Simulation summary

1. WRuP₂Cl₂ (No. 187): PET-OMat-S (machine-learned potential) (remark: doubtful: it includes the strain energy of another functional's geometry) ΔEf -0.10 eV atom⁻¹
2. NaLaTi₂O₆ (No. 121): DFT (LDA) (remark: doubtful: it includes the strain energy of another functional's geometry) ΔEf -3.37 eV atom⁻¹
3. Na₂SeO (No. 187): SevenNet-0 (machine-learned potential) ΔEf -0.84 eV atom⁻¹
4. Sc₂GaAlO₆ (No. 146): DFT-PBEsol (remark: doubtful: it includes the strain energy of another functional's geometry) ΔEf -3.01 eV atom⁻¹